DFT results

solid Ag(C8H23Si3)(C11H20N2) (C8H23Si3 has SMILES CC[Si-]([Si](C)(C)C)[Si](C)(C)C, C11H20N2 has SMILES CC(C)(C)n1[c-][n+](C(C)(C)C)cc1), molecular crystal, SG P-1, 2 f.u./primitive cell
functional: r2SCAN+rVV10//rev-vdW-DF2
remark: the same calculation in rev-vdW-DF2 missed its lab check on differences between like compounds; melting and decomposition are ignored; a very soft mode may overstate the entropy and pressure
log₁₀[p$_{vap}$(150 °C)/Pa]: 0.5
log₁₀[p$_{vap}$(200 °C)/Pa]: 2.5
log₁₀[p$_{vap}$(250 °C)/Pa]: 4.1

solid Hf2(C6H15NSi)2(NMe2)4 (C6H15NSi has SMILES CC(C)(C)[Si](C)(C)[N-2]), molecular crystal, space group P21/c, 2 formula units per primitive cell
functional: r2SCAN-D4//rev-vdW-DF2
remark: the same calculation in rev-vdW-DF2 missed its lab check on differences between like compounds; melting and decomposition are ignored; this method overstates metal-organics' vapor pressures, on average over tenfold
log₁₀[p$_{vap}$(25 °C)/Pa]: -3.0
log₁₀[p$_{vap}$(125 °C)/Pa]: 2.8
log₁₀[p$_{vap}$(175 °C)/Pa]: 4.7
log₁₀[p$_{vap}$(225 °C)/Pa]: 6.3
T$_{sub}$ at a vapor pressure of 1 Torr: 383 K

solid Al(C5H7O3)3 (C5H7O3 has SMILES COC(=O)C=C(C)[O-]), molecular crystal, space group P-1, 2 formula units per primitive cell
functional: PBE0-D4//rev-vdW-DF2
remark: the same calculation in rev-vdW-DF2 missed its lab check on differences between like compounds; melting and decomposition are ignored; this method overstates metal-organics' vapor pressures, on average over tenfold
log₁₀[p$_{vap}$(25 °C)/Pa]: -1.5
log₁₀[p$_{vap}$(75 °C)/Pa]: 1.6

solid Pd(C8H8F6NO2)2 (C8H8F6NO2 has SMILES COCCN=C(C=C([O-])C(F)(F)F)C(F)(F)F), molecular crystal in P-1 with Z = 2 in the primitive cell, ordered approximant of a disordered structure
functional: r2SCAN+rVV10//rev-vdW-DF2
remark: the same calculation in rev-vdW-DF2 missed its lab check on differences between like compounds; melting and decomposition are ignored
log₁₀[p$_{vap}$(25 °C)/Pa]: -9.1
log₁₀[p$_{vap}$(100 °C)/Pa]: -3.5
log₁₀[p$_{vap}$(150 °C)/Pa]: -0.8
log₁₀[p$_{vap}$(200 °C)/Pa]: 1.2
T$_{sub}$ at a vapor pressure of 1 Torr: 499 K

solid C6H20N4Si (SMILES CN(C)N[Si](C)(C)NN(C)C), molecular crystal, space group P-1, 2 formula units per primitive cell
functional: rev-vdW-DF2
remark: this method missed its lab check on differences between like compounds; melting and decomposition are ignored; this functional's sublimation energies depend on the pseudopotentials
log₁₀[p$_{vap}$(-25 °C)/Pa]: -0.7

solid Gd(C12H22NO2)3 (C12H22NO2 has SMILES CCC(C=C([O-])C(C)(C)C)=NCCOC), molecular solid, space group: P-1, formula units per primitive cell: 2, packing: hypothetical, from the Nd analog
functional: r2SCAN-D4//rev-vdW-DF2
remark: the same calculation in rev-vdW-DF2 missed its lab check on differences between like compounds; melting and decomposition are ignored; this method overstates metal-organics' vapor pressures, on average over tenfold
log₁₀[p$_{vap}$(25 °C)/Pa]: -8.1
log₁₀[p$_{vap}$(225 °C)/Pa]: 2.9
log₁₀[p$_{vap}$(275 °C)/Pa]: 4.4
log₁₀[p$_{vap}$(325 °C)/Pa]: 5.6
T$_{sub}$ at a vapor pressure of 1 Torr: 475 K

solid Ga(C7H9N)Cl3 (C7H9N has SMILES Cc1cncc(C)c1), molecular crystal, SG P-1, 2 f.u./primitive cell
functional: PBE0-D4//rev-vdW-DF2
remark: the same calculation in rev-vdW-DF2 missed its lab check on differences between like compounds; melting and decomposition are ignored; this method overstates metal-organics' vapor pressures, on average over tenfold; a very soft mode may overstate the entropy and pressure
log₁₀[p$_{vap}$(100 °C)/Pa]: 0.5

solid Pb2(hmds)2(OiPr)2, 1 formula unit per primitive cell of the P-1 molecular crystal
functional: r2SCAN+rVV10//rev-vdW-DF2
remark: the same calculation in rev-vdW-DF2 missed its lab check on differences between like compounds; melting and decomposition are ignored
log₁₀[p$_{vap}$(25 °C)/Pa]: -7.5
log₁₀[p$_{vap}$(150 °C)/Pa]: 0.1
log₁₀[p$_{vap}$(200 °C)/Pa]: 2.0
log₁₀[p$_{vap}$(250 °C)/Pa]: 3.5
T$_{sub}$ at a vapor pressure of 1 Torr: 478 K